DFT results

Formula & Symmetry & Case & Method & Result \\
\hline
Sn$_2$CuNi$_2$Hf$_2$ScCaSb$_2$ & R3m & - & r2SCAN & formation energy per atom -0.78 eV atom⁻¹ \\
InNi$_3$GeSi & P$\bar{6}$m2 & - & r2SCAN & net magnetic moment μ 0.00 μB per atom \\
Li2CaSi4S4 & P-3m1 & - & HSEsol & computed E$_{gap}$ 1.47 eV \\
RhSi$_2$ & Fm$\bar{3}$m & spin-orbit: if heavy & phonons alone in r²SCAN, at 300 K & phonon-limited electrical resistivity at 300 K 20.74 micro-ohm cm; electron λ$_{mfp}$ (300 K, r2SCAN, any SOC correction applied) 5.1 nm \\
Cu2Si & Fm-3m & - & r2SCAN & average volume per atom 13.7 Å3/atom \\
TiSc$_2$O$_5$ & Cm & - & HSE06 & computed E$_{gap}$ 5.02 eV \\
Al$_{16}$Cu$_{12}$Li & I$\bar{4}$3m & - & r2SCAN & density ρ 5.05 g/cm³; formation energy with respect to competing phases 96 meV/atom; energy of cohesion 3.79 eV atom⁻¹; electronic density of states at the Fermi level N(E$_F$) 0.28 per eV per atom \\
Ti$_2$O$_2$Te & P4$_2$/nmc & - & r²SCAN+U & density ρ 4.98 g/cm³; formation energy with respect to competing phases 56 meV/atom \\
Dy8CP6 & Fm-3m & - & r²SCAN, at 300 K with vibrations & equilibrium volume at 300 K (r2SCAN + phonons) 23.59 Å3/atom \\
ordered Hf$_{0.5}$Ti$_{0.5}$O$_2$ & I4$_1$/amd & - & r2SCAN & average volume per atom 12.1 Å3/atom \\
CuMgHg2GaTe5 & C2 & - & r2SCAN & incompressibility 44 GPa \\
zircon-type tantalum orthoborate & - & temperature: 300, grain: 1000 & PBEsol & lattice thermal conductivity along the most conductive direction at 300 K from the Boltzmann transport equation with PBEsol 52.25 W m-1 K-1; κ$_l$,avg (300 K, isotopically pure, BTE, PBEsol) 46.32 W m-1 K-1; 4ph share of the total scattering rate of heat-carrying phonons in a PBEsol phonon BTE calculation at 300 K 2.4 %; mean free path at which the normalised cumulative κ$_{ph}$ reaches 0.5 at 300 K in PBEsol BTE calculations 198.2 nm; κ$_{lat}$ (a axis, 300 K, PBEsol BTE) 43.13 W m-1 K-1; b-axis lattice thermal conductivity κ$_{lat}$ at 300 K (PBEsol, phonon BTE) 43.13 W m-1 K-1 \\
YHg2 & P6/mmm & - & r2SCAN & formation energy per atom -0.49 eV atom⁻¹ \\
Zn2Sn2As3P & C2 & - & r²SCAN+rVV10 & max. principal κ$_L$ (300 K, BTE, r2SCAN) 19.40 W m-1 K-1; κ$_L$ enhancement of the isotopically pure crystal over natural abundance at 300 K in r2SCAN with van der Waals interactions 2.8 % \\
In$_7$Tl$_6$KS$_{14}$ & R$\bar{3}$ & temperature: 600, bands: hse06, doping: 19 & r²SCAN's bands fitted to HSE06's (with spin-orbit coupling) & E$_g$ used (HSE06+SOC, < 0 for band overlap) 1.43 eV \\
AgGaOS & P21/c & (110) surface & r2SCAN & surface energy γ 0.34 J/m^2 \\
Li2V2SeS3 & Pmc21 & - & r²SCAN+rVV10 & incompressibility 63 GPa \\
GaCu$_2$La$_3$O$_9$ & P$\bar{3}$c1 & - & r²SCAN+U & shear modulus 76 GPa; elastic modulus (E) 199 GPa \\
Ge3Si & P-4m2 & - & r2SCAN & electron-phonon coupling strength calculated with r2SCAN for 0.1 added electrons per atom 0.43; α²F-weighted log-average phonon energy from r2SCAN with 0.1 excess electrons per atom 15.3 meV; r2SCAN superconducting transition temperature from anisotropic theory with 0.1 added electrons per atom 0.9 K; T$_c$ at 0.1 e/atom electron doping (r2SCAN) 0.8 K \\
LiAuGe & P63/mmc & - & PBEsol & shear modulus 25 GPa; elastic modulus (E) 67 GPa \\
In2Al3As5 & I-4m2 & - & r²SCANh & average volume per atom 24.8 Å3/atom \\
Al$_2$CdTe$_4$ & R$\bar{3}$m & - & HSE06+D3 & computed E$_{gap}$ 1.04 eV \\
Ta$_3$ScO$_6$ & P6$_3$22 & - & HSE06 & formation energy per atom -2.80 eV atom⁻¹ \\
Pb$_2$BaF$_6$ & Immm & - & HSE06 & computed minimum direct band gap 6.30 eV; computed band gap including spin-orbit coupling 5.45 eV \\
Sn$_2$InBr$_5$(001) slab & I4/mcm & - & r²SCAN+rVV10 & surface energy γ 0.19 J/m^2 \\
TaMo2 & P-3m1 & (10-12) surface & r2SCAN & E$_{vac}$ − E$_F$ 3.99 eV \\
ordered InTe$_{0.125}$S$_{0.875}$ & R3m & - & r²SCAN+rVV10 with independent particles and HSE06's gap, at long wavelengths & long-wavelength birefringence in the independent-particle approximation 0.142; static refractive index in the independent-particle approximation 2.61 \\
CeHf7O16 & P2 & - & r2SCAN & average volume per atom 12.6 Å3/atom \\
Zn(OH)$_2$·H$_2$O & P31c & - & r2SCAN & min ω$_{opt}$(Γ) 46 cm⁻¹; wavenumber of the highest vibrational mode at the Brillouin zone center with TO–LO splitting 3635 cm⁻¹; average polar-mode frequency ⟨ω⟩ 114 cm⁻¹ \\
Hf$_3$LiN$_4$ & Pm$\bar{3}$m & - & r2SCAN & shear modulus 193 GPa; elastic modulus (E) 462 GPa \\
V2Mn5Co2Al3 & Immm & - & r2SCAN & computed E$_{gap}$ 0.00 eV \\
PtNiO$_3$ & P2$_1$/c & - & r2SCAN & density ρ 9.96 g/cm³; formation energy with respect to competing phases 40 meV/atom; energy of cohesion 4.59 eV atom⁻¹ \\